| Compound | Symmetry | System | Functional | Remark | Result |
|---|---|---|---|---|---|
| t-ZrO<sub>2</sub>:Er (P42/nmc) with 6.25% Er on the cation sublattice and 1.56% charge-compensating V_O on the O sublattice | - | clamped to the polar phase's (001) plane at 0% biaxial strain, in its own lowest orientation, one quasi-random Zr30Er2O63 cell | DFT (PBEsol) | not checked against measurements | min(a<sub>pc</sub>, b<sub>pc</sub>, c<sub>pc</sub>) 5.064 Å; middle pseudocubic lattice parameter 5.078 Å; longest edge of the pseudocubic cell 5.265 Å |
| AuAl<sub>2</sub> | Fm-3m | randomly distributed Al vacancies, 5.8 per 100 lattice sites, or 9% of the Al sites, atoms at rest, averaged over directions | r²SCAN + Kubo-Greenwood on PBEsol geometries | not checked against measurements; spin-orbit coupling, which is left out, would probably raise it | residual (zero-temperature) resistivity 40.5 uOhm cm; concentration-normalised residual resistivity of the defects 7.0 μΩ cm per % of sites |
| the first intermediate in the aqueous cleavage of the Zr-O bond of ZrF3-OZr(OH)3 (a cluster model of ZrO2) by H3PO4 | - | 3 further explicit waters, etchant at 1 mol/L, a path on which the metal first binds the new group; at this point: with the bond whole and a new group other than water on the metal | ωB97M-V/SMD//B3LYP-D4 | - | Wiberg bond index (WBI) for the Zr-O bond to the departing group 0.89; IAO partial charge of the central Zr 1.81 e; IAO partial charge of the leaving oxygen atom -0.79 e |
| [CeF7]³⁻ anion in water | - | capped octahedral, singlet | B3LYP-D4/C-PCM with no outer waters | - | ZPVE 23.9 kJ/mol; harmonic wavenumber of the Ce–ligand breathing mode (symmetric stretch) 441 1/cm; coordination number of Ce 7 |
| Cl-terminated m-HfO<sub>2</sub>(-111) (9.2 Cl nm⁻²) | - | reaction Hf(NMe3)2* + 4 Cl* → Hf vacancy + HfCl4(NMe3)2(g) at a top Hf atom (originally bonded to 4 O and 3 Cl), 1.31 nm² cell | RPBE//r²SCAN+rVV10 | not checked against measurements; a state may be metastable; includes the strain of a crowded layer; may include a rearrangement of the surface | desorption energy (E<sub>des</sub>) of the etch product -0.29 eV |
| splitting of a free ZrH<sub>2</sub>Cl<sub>2</sub> molecule into neutral ZrHCl<sub>2</sub> and H fragments | - | - | r²SCAN-D4//ωB97X-D3(BJ) | not checked against measurements | bond dissociation energy D_0 2.93 eV |
| amorphous indium zinc oxide with an atomic In:Zn ratio of 2:1 | - | interstitial H (charge 0; as H on metal; nearest metals Zn at 1.7 Å, In at 2.3 Å, Zn at 2.4 Å, Zn at 2.6 Å and In at 3.2 Å) | LAK on r²SCAN geometries | not checked against measurements; a learned potential made the glass; the structure isn't a minimum in HSE06; this form is never the stable one in HSE06 | overall ESR hyperfine broadening from In, Ga and H nuclei (standard deviation σ) 19.5 mT; rms EPR linewidth ΔB<sub>rms</sub> (whole pattern, In, Ga and H hyperfine structure, top-contributing nucleus left out) 13.7 mT; spin PR (fraction of the ~170-atom supercell) 0.047 |
| Pt9Cu3B5 | P-62m | r2SCAN structure | hybrid DFT (HSE06) | - | ballistic-limit conductance per cross-sectional area, current crossing the (0001) plane 0.498 ×10¹⁵ S/m²; ballistic-limit conductance per cross-sectional area, current crossing the (10-10) plane 0.162 ×10¹⁵ S/m²; ballistic-limit conductance per cross-sectional area, current crossing the (11-20) plane 0.160 ×10¹⁵ S/m²; ballistic-limit conductance per cross-sectional area, current crossing the (10-11) plane 0.467 ×10¹⁵ S/m² |
| cleavage of cyclo[C(CH<sub>2</sub>CH<sub>3</sub>)(SiCl<sub>2</sub>)CHCHCHCH]* into (EtCp)* and SiCl<sub>2</sub>* on the Si-terminated (011) facet of IrSi (cell edges b < a < c) | - | - | rev-vdW-DF2 | not checked against measurements | Δ<sub>r</sub>E for separately adsorbed species 0.16 eV |
| Si<sub>0.5</sub>Ge<sub>0.5</sub>(100)(2×1) with one H per dimer atom, after H-to-Br exchange of 4.9 H/nm² | - | 1.23 nm² cell | HSE06//r²SCAN+rVV10 | one random arrangement of the alloy; r2SCAN+rVV10 missed its lab check on level shifts | vacuum level shift relative to the unmodified surface, referenced to the electrostatic potential deep in the slab 0.93 eV |
| hydroxylated monoclinic ZrO<sub>2</sub>(-111) with 4.5 bridging OH nm⁻² | - | reaction O-H* + Ru(EtCp)2 → O-Ru(EtCp)* + EtCpH (Ru(EtCp)2 = bis(ethylcyclopentadienyl)ruthenium) at a full inhibitor layer of aniline (bound by aniline + OH* → C6H6N* + H2O; 2.3 per nm²), less one molecule per cell,, 1.33 nm² cell | HSE06-D3(BJ)//r²SCAN+rVV10 | not checked against measurements; an unconfirmed saddle | transition-state energy relative to the separated reactants 1.11 eV; activation barrier relative to the adsorbed state 2.56 eV; change in transition-state energy due to the inhibitor (inhibited − uninhibited, most favorable site on each) 0.33 eV |
| Bi segregated at the Σ7 (321)[-111] symmetric tilt grain boundary in fcc Au | - | one solute atom per 0.95 nm² | DFT (r2SCAN) | not checked against measurements; the fracture surfaces are metastable | surface segregation energy from a substitutional site in bulk Au, solute at its most stable site on either fracture surface (negative if bound) -1.70 eV |
| otherwise H-saturated Si(001)(2×1) containing rebonded SB steps | - | reaction Ge2H6(g) → Ge2H5* + H* (dissociative adsorption) at two neighbouring rebonded atoms at a step's foot (bare Si and bare Si), 4.73 nm² cell | r²SCAN+rVV10 | the saddle may be that of another motion | transition-state interatomic distance of the Ge–Si bond made in the reaction 3.47 Å; transition-state interatomic distance of the H–Si bond made in the reaction 1.70 Å; TS bond length of the Ge–H bond that is cleaved 1.69 Å; lower limit of the transition-state imaginary frequency 24 1/cm |
| reaction Ru(cymene)(chd)* → Ru(cymene)* + chd* on Ru(0001) | - | chd: 1,3-cyclohexadiene, cymene: p-cymene | r²SCAN+rVV10//rev-vdW-DF2 | this method puts whole depositions too far uphill | Δ<sub>r</sub>E for separately adsorbed species -2.63 eV |
| amorphous phase of In-Ga-Zn-O with 4:2:3 cation stoichiometry | - | O atom (bonded to 3 In; 2.50 Å from the defect) at an O vacancy holding one H (charge -1; as H on metal; the missing O was bonded to 1 In, 1 Ga and 1 Zn; nearest metals Ga at 1.4 Å, In at 1.8 Å, Zn at 2.2 Å, In at 3.2 Å and Zn at 3.3 Å) | DFT (r2SCAN) | such values missed their lab check; a learned potential made the glass; it may ionize in a larger cell; metals trap two of the electrons, and in HSE06 such forms are almost never as stable as charge +1 | electric quadrupole coupling constant C_Q of the O-17 nucleus 6.29 MHz; quadrupolar asymmetry parameter η<sub>Q</sub> 0.56 |
| the aqueous cleavage of the Si-Ge bond of SiH3-GeH3 (a cluster model of SiGe) by water | - | 3 further explicit waters, in pure water, an alternative to the lowest path found, associative path | DLPNO-CCSD(T)/CBS//B3LYP-D4 plus ωB97M-V/SMD solvation | this method missed its lab check; rough, as a constrained structure stands in for a saddle; ωB97M-V's barriers for Ge and SiGe are far above those from measured etch rates | largest free energy barrier at 25 °C measured from the reactants or any preceding minimum 130.9 kJ/mol |
| α-quartz SiO<sub>2</sub>(0001) with 9.7 nm⁻² geminal silanols, after F substitution of 9.7 nm⁻² OH | - | reaction OH(surface) + 1/2 F2(g) → F(surface) + 1/2 O2(g) + 1/2 H2(g), 1.44 nm² cell | HSE06//r²SCAN+rVV10 | not checked against measurements | mean reaction energy between zero coverage and this coverage -0.52 eV |
| HNEt2 adsorbed on bare Rh(111) | - | coverage 1.01 per nm², intact | r²SCAN+rVV10 | this method missed its lab check | E<sub>slab</sub>+ads − E<sub>slab</sub> − E<sub>ads</sub>,free -1.68 eV |
| GaAs(110) with one OH on each surface Ga atom and one H on each surface As atom | - | C atom (in C6H18HfN3; bonded to 3 H and N; one of 6 alike) of the adsorbed product of the step O-H* + Hf(NMe2)4 → O-Hf(NMe2)3* + HNMe2, coverage 0.74 per nm² | PBEsol ΔSCF on r²SCAN+rVV10 geometries | not checked against measurements; the surface is metastable, as it has a lower form; the product may have lower forms | C 1s XPS peak shift in binding energy, with C bonded to 3 H and one N in vapor-phase Hf(NMe2)4 set to zero -0.89 eV |
| elementary step Al(CH<sub>3</sub>)F<sub>2</sub>* → Al(CH<sub>3</sub>)F* + F* on the Al-terminated (110) surface of γ-TiAl | - | - | harmonic transition-state theory on optB88-vdW//rev-vdW-DF2 | the same calculation in rev-vdW-DF2 missed its lab check on barriers | log10 of the forward rate constant in s⁻¹ at 200 °C 6.6; log10 of the forward rate constant in s⁻¹ at 300 °C 7.8; log10 of the forward rate constant in s⁻¹ at 400 °C 8.6; common logarithm of the rate constant of the back reaction in s⁻¹ per site, at 300 °C and unit coverages 11.2; common logarithm of the reaction probability per molecule striking the surface from the gas at 300 °C 0.0 |
| adsorbate-free Mo(110) | - | surface Mo atom (bonded to 10 Mo, and to N of the adsorbate; 0.1 Å above the adsorbate-free surface's top heavy atom) beside intact adsorbed aniline, coverage 0.89 per nm² | r²SCAN on r²SCAN+rVV10 geometries | - | ground-state Bader charge of Mo 0.19 e; QTAIM charge of Mo in the presence of the core hole, including the hole's charge -0.25 e |
| SiGe (F-43m) at 6.25% Bi occupancy of the Ge site (1.5×10²¹ Bi atoms per cm³) | - | ordered alloy, periodic array of neutral dopants, at the undoped r2SCAN lattice, no spin-orbit coupling | HSE06 on r²SCAN geometries | not checked against measurements; the sampled k-points may miss some valleys | penetration of the Fermi level into the conduction band of the impurity-free host with as many electrons in a uniform positive background 0.376 eV |
| the reaction MoH2* + H* → MoH* + H2* on Si-terminated Mo3Si(110) | - | - | optB88-vdW//rev-vdW-DF2 | this method puts whole depositions too far uphill | Δ<sub>r</sub>E for separately adsorbed species -0.06 eV |
| clean tungsten (110) surface | - | reaction TaCl5 → TaCl4* + Cl*, 1.13 nm² cell | rev-vdW-DF2//r²SCAN+rVV10 | not checked against measurements | ΔE<sub>rxn</sub> (separated reactants → adsorbed products, surface annealed) -4.94 eV |
| the gas-phase dissociation RhH(OAc)2 → RhH(OAc) + OAc | - | - | ωB97M-V//ωB97X-D3(BJ) | not checked against measurements | bond dissociation energy D_0 4.12 eV |
| Ge–Si bond oxidation in Ge(SiH<sub>3</sub>)<sub>3</sub>-SiH<sub>3</sub> (SiGe model cluster) by aqueous HO<sub>2</sub>⁻ | - | 3 further explicit waters, etchant at 1 mol/L, multistep oxidation | ωB97M-V/SMD//B3LYP-D4 | this method missed its lab check; no saddle was found, so a constrained structure stands in for it | Gibbs energy at 25 °C of the second transition state, where the germanium–silicon bond breaks, referenced to infinitely separated reactants 2.2 kJ/mol |
| free-standing 1T-PtSe<sub>2</sub> monolayer with Pd at the Pt site | - | - | rev-vdW-DF2 | such values missed their lab check | (0/-) charge transition level above the VBM 1.56 eV; (0/-) charge transition level below the CBM -0.25 eV; (0/-1) charge transition level relative to the vacuum level -4.31 eV |
| gas-phase formation of Ta(HCOO)F<sub>4</sub> and HF from TaF<sub>5</sub> and HCOOH by protonolysis | - | - | CCSD(T)//ωB97X-D3(BJ) | the same calculation in ωB97M-V missed its lab check on activation energies; the saddle lies below the separated products; its basis overbinds saddles with such heavy atoms, so the barrier is probably too low | enthalpy barrier at 298 K with respect to the free reactants on the singlet potential energy surface -18.9 kJ/mol |
| a-InGaZnO<sub>4</sub> | - | In atom (bonded to 5 O; 3.27 Å from the defect) at an O vacancy holding one H (charge -1; as H on metal; the missing O was bonded to 1 In and 3 Zn; nearest metals In at 1.4 Å, Zn at 2.2 Å, Zn at 2.4 Å, Zn at 3.0 Å and In at 3.2 Å) | DFT (r2SCAN) | such values missed their lab check, which had only other elements; a learned potential made the glass; metals trap two of the electrons, and in HSE06 such forms are almost never as stable as charge +1; includes a lasting rearrangement of the glass | C_Q(¹¹⁵In) -190 MHz; quadrupolar asymmetry parameter η<sub>Q</sub> 0.70 |
| gas-phase ion-pair formation e⁻ + HfCp(OH) → Hf(OH)⁺ + Cp⁻ + e⁻ | - | - | ωB97M-V//ωB97X-D3(BJ) | not checked against measurements; spin-contaminated | thermochemical onset at 0 K 8.95 eV |
| interstitial Cl in amorphous In-Zn oxide (In:Zn = 5:1) | - | charge -1, as a chloride ion, with Cl bonded to In at 2.64 Å, In at 2.92 Å | DFT (r2SCAN) | a learned potential made the glass | highest harmonic LVM wavenumber of the defect in a rigid host 245 1/cm; net atomic charge of that Cl from Bader analysis -0.71 e |
| amorphous phase of In-Ga-Zn-O with 1:2:1 cation stoichiometry | - | Ga atom (bonded to 4 O; 3.83 Å from the defect) at an O vacancy (charge +2; the missing O was bonded to 2 In and 1 Ga; nearest metals Ga at 2.0 Å, In at 2.0 Å, In at 2.9 Å, In at 3.4 Å and Ga at 3.5 Å) | HSE06 on r²SCAN geometries | such values missed their lab check; a learned potential made the glass; includes a lasting rearrangement of the glass | ⁷¹Ga C_Q -13.1 MHz |